Computed values

Calculations on Cr3GaC2 (space group P63/mmc) with r²SCAN yield a root-mean-square Fermi velocity of 2.95 10⁵ m/s, a plasma frequency along a of 3.66 eV, a plasma frequency along b of 3.66 eV and a plasma frequency along c of 2.42 eV.
With r²SCAN, we obtain for C14 WBe2 (space group P63/mmc) a root-mean-square Fermi velocity of 3.54 10⁵ m/s.
Calculations on MnP-type rhodium monosilicide with r²SCAN yield a root-mean-square Fermi velocity of 3.53 10⁵ m/s, a plasma frequency along a of 1.23 eV, a plasma frequency along b of 3.46 eV and a plasma frequency along c of 2.34 eV.
With r²SCAN, we obtain for PtTe2 (space group P-3m1) a root-mean-square Fermi velocity of 6.70 10⁵ m/s, a plasma frequency along a of 4.57 eV, a plasma frequency along b of 4.57 eV and a plasma frequency along c of 4.13 eV.
Calculations on hexagonal hafnium digermanide (HfGe2) (space group P6222, No. 180) with r²SCAN yield a root-mean-square Fermi velocity of 7.53 10⁵ m/s, a plasma frequency along a of 5.42 eV, a plasma frequency along b of 5.42 eV and a plasma frequency along c of 4.99 eV.
With r²SCAN, we obtain for Ti4Cd3 (space group I4/mmm) a root-mean-square Fermi velocity of 4.10 10⁵ m/s, a plasma frequency along a of 4.35 eV, a plasma frequency along b of 4.35 eV and a plasma frequency along c of 2.30 eV.
Calculations on rhombohedral Li2Cu3Ge (space group R-3m, No. 166) with r²SCAN yield a root-mean-square Fermi velocity of 7.49 10⁵ m/s, a plasma frequency along a of 4.91 eV, a plasma frequency along b of 4.91 eV and a plasma frequency along c of 7.88 eV.
Calculations on tetragonal SrSc2 (space group I4/mmm, No. 139) with r²SCAN yield a root-mean-square Fermi velocity of 2.63 10⁵ m/s, a plasma frequency along a of 3.04 eV, a plasma frequency along b of 3.04 eV and a plasma frequency along c of 0.96 eV.
Calculations on rhombohedral Zr4TlC3 (space group R-3m, No. 166) with r²SCAN yield a root-mean-square Fermi velocity of 5.49 10⁵ m/s, a plasma frequency along a of 3.60 eV, a plasma frequency along b of 3.60 eV and a plasma frequency along c of 2.64 eV.
With r²SCAN, we obtain for VWNi6 (space group P4/mmm) a root-mean-square Fermi velocity of 3.59 10⁵ m/s, a plasma frequency along a of 4.47 eV, a plasma frequency along b of 4.47 eV and a plasma frequency along c of 2.77 eV.
With r²SCAN, we obtain for tetragonal ScMo (space group P4/nmm, No. 129) a root-mean-square Fermi velocity of 4.13 10⁵ m/s, a plasma frequency along a of 4.39 eV, a plasma frequency along b of 4.39 eV and a plasma frequency along c of 2.64 eV.
With r²SCAN, we obtain for rhombohedral Ti3In2 (space group R-3m, No. 166) a root-mean-square Fermi velocity of 2.32 10⁵ m/s, a plasma frequency along a of 1.85 eV, a plasma frequency along b of 1.85 eV and a plasma frequency along c of 1.95 eV.
With r²SCAN, we obtain for Ru3Si (space group P4/mmm) a root-mean-square Fermi velocity of 5.28 10⁵ m/s, a plasma frequency along a of 6.28 eV, a plasma frequency along b of 6.28 eV and a plasma frequency along c of 4.93 eV.
Calculations on KBaTa2O6 (space group P4/mmm) with r²SCAN yield a root-mean-square Fermi velocity of 6.32 10⁵ m/s, a plasma frequency along a of 3.85 eV, a plasma frequency along b of 3.85 eV and a plasma frequency along c of 3.70 eV.
Calculations on Pd4Au3Al (space group I4/mmm) with r²SCAN yield a root-mean-square Fermi velocity of 8.00 10⁵ m/s, a plasma frequency along a of 4.36 eV, a plasma frequency along b of 4.36 eV and a plasma frequency along c of 4.52 eV.
With r²SCAN, we obtain for orthorhombic Ca3Au (space group Pnma, No. 62) a root-mean-square Fermi velocity of 3.49 10⁵ m/s.